At the r2SCAN+D3(BJ)-ATM level, a substitutional sulfur impurity at the oxygen site (site 2 of 2) in a sheet of scandium oxyiodide (1 in 8) shows a computed widest gap near the Fermi level of 2.294 eV and a computed gap between filled and empty levels of 2.294 eV.
At the r2SCAN+rVV10 level, a (100) slab of tetragonal SrPdAl3 (#107) (8.7 Å film) (remark: doubtful) shows a density of states within about 0.2 eV of the Fermi level of 0.453 states/eV per atom.
According to GGA-PBEsol, a neutral vacant titanium site (site 1 of 2) in rhombohedral TiMoC (#160) (24-atom cell, from the pure elements) has a formation energy of 4.3 eV.
At the GGA-PBEsol level, a (101) slab of tetragonal Ru4FeIr4 (#139) (13.6 Å film) shows a magnetic moment of 0.2 μB per atom.
At the HSE level, a (001) slab of tetragonal RhSn4 (#142) (11.6 Å film) (remark: doubtful: it includes the strain energy of another functional's geometry) shows a surface energy of 0.6 J/m².
According to HSE, orthorhombic TaPt (#51) has a density of states within about 0.4 eV of the Fermi level of 0.603 states/eV per atom.
At the PET-OMAD-S (machine-learned potential) level, a (010) slab of orthorhombic AGS (11.9 Å film) shows a surface energy of 0.4 J/m².
According to GGA-PBEsol, V substituting for Mg in karrooite (MgTi2O5) (Cmcm) (1 in 6) (remark: doubtful: the moment doesn't fit the electron count, so bands are partly filled on this k-mesh) has a net spin moment of the cell of 2.324 μB and a largest spin moment on one atom of 1.432 μB.
At the r²SCAN level, the (11-20) surface of MnHgSe2 (R-3m) (10.0 Å film) shows a magnetic moment of 0.8 μB per atom.
At the MACE-MPA-0 (machine-learned potential) level, trigonal Fe8CoNi (#156) shows an elastic constant C44 of 32.87 GPa and a Poisson's ratio (Hill average) of 0.202.
According to HISS, a neutral N vacancy in W2N (P63/mmc) (24-atom cell) has a density of states within about 0.4 eV of the Fermi level of 0.463 states/eV per atom.
At the r²SCAN level, SrLaVO4 (Cmcm) shows a magnetic moment of 0.3 μB per atom.
At the HSE level, a neutral vacant selenium site in monoclinic CsAuCdSe2 (#12) (30-atom cell) shows a computed widest gap near the Fermi level of 2.632 eV and a computed gap between filled and empty levels of 2.632 eV.
According to HSE, a (100) slab of triclinic Li2TlMnBr6 (#2) (20.8 Å film) (remark: doubtful: the cells may differ in a second way, such as a distortion that only some of them made, so their differences needn't come from the stated change) has a computed band gap of 0.5 eV.
According to GGA-PBEsol, TaMoSi (Pnma) has a volume of 15 Å³ per atom.
According to r²SCAN, a (100) slab of tetragonal In8Al (#139) (20.3 Å film) has a mean distance to the nearest neighbour of 3.131 Å, a distance between the film's outermost nuclei of 18.18 Å and a shortest distance between two atoms of 3.012 Å.